DFT results

With r2SCAN+U and HSE06, we obtain for BaTb2NiO5 (Immm, no. 71) a position of the strongest infrared absorption band of 314 cm-1, a maximum IR mode intensity of 1588 km/mol, a sum of IR intensities of 6424 km/mol and a highest LO frequency of the IR-active modes of 796 cm-1.
With DFT-r2SCAN, we obtain for Sm2Be2GeO7 (P-421m, no. 113) a position of the strongest infrared absorption band of 906 cm-1, a maximum IR mode intensity of 1312 km/mol, a sum of IR intensities of 9022 km/mol and a highest LO frequency of the IR-active modes of 1014 cm-1.
Calculations on Zn2(SeO3)F2 (Pnma) with DFT-r2SCAN yield a position of the strongest infrared absorption band of 706 cm-1, a maximum IR mode intensity of 770 km/mol, a sum of IR intensities of 3256 km/mol and a highest LO frequency of the IR-active modes of 827 cm-1.
Calculations on CaYAl3O7 (P21, no. 4) with DFT-r2SCAN yield a position of the strongest infrared absorption band of 785 cm-1, a maximum IR mode intensity of 1311 km/mol, a sum of IR intensities of 7862 km/mol and a highest LO frequency of the IR-active modes of 940 cm-1.
With r2SCAN+rVV10 and r2SCAN, we obtain for Ba4Zr3S10 (I4/mmm, no. 139) a position of the strongest infrared absorption band of 348 cm-1, a maximum IR mode intensity of 3366 km/mol, a sum of IR intensities of 18735 km/mol and a highest LO frequency of the IR-active modes of 432 cm-1.
Calculations on LiLa2FeO6 (R-3) with r2SCAN+U and HSE06 yield a position of the strongest infrared absorption band of 379 cm-1, a maximum IR mode intensity of 2374 km/mol, a sum of IR intensities of 9267 km/mol and a highest LO frequency of the IR-active modes of 691 cm-1.
With r2SCAN+U and HSE06, we obtain for LiFeSiO4 (Pc, no. 7) a position of the strongest infrared absorption band of 876 cm-1, a maximum IR mode intensity of 1063 km/mol, a sum of IR intensities of 4834 km/mol and a highest LO frequency of the IR-active modes of 1025 cm-1.
With r2SCAN+rVV10 and r2SCAN, we obtain for stannous oxide (Pmn21, no. 31) a position of the strongest infrared absorption band of 353 cm-1, a maximum IR mode intensity of 603 km/mol, a sum of IR intensities of 1693 km/mol and a highest LO frequency of the IR-active modes of 629 cm-1.
Calculations on Cs3CoCl5 (I4/mcm, no. 140) with r2SCAN+U+rVV10 and HSE06 yield a position of the strongest infrared absorption band of 313 cm-1, a maximum IR mode intensity of 250 km/mol, a sum of IR intensities of 815 km/mol and a highest LO frequency of the IR-active modes of 332 cm-1.
Calculations on boron nitride (Fmm2, no. 42) with r2SCAN+rVV10 and r2SCAN yield a position of the strongest infrared absorption band of 1372 cm-1, a maximum IR mode intensity of 1177 km/mol, a sum of IR intensities of 2440 km/mol and a highest LO frequency of the IR-active modes of 1622 cm-1. In the lab, BN (zincblende, F-43m) shows a zone-centre LO phonon of 161.7 meV.
With r2SCAN+U and HSE06, we obtain for pyroxene SrCoGe2O6 a position of the strongest infrared absorption band of 760 cm-1, a maximum IR mode intensity of 1014 km/mol, a sum of IR intensities of 5748 km/mol and a highest LO frequency of the IR-active modes of 862 cm-1.
With r2SCAN+rVV10 and r2SCAN, we obtain for Mo2Te3Se (P3m1) a position of the strongest infrared absorption band of 241 cm-1, a maximum IR mode intensity of 281 km/mol, a sum of IR intensities of 490 km/mol and a highest LO frequency of the IR-active modes of 319 cm-1.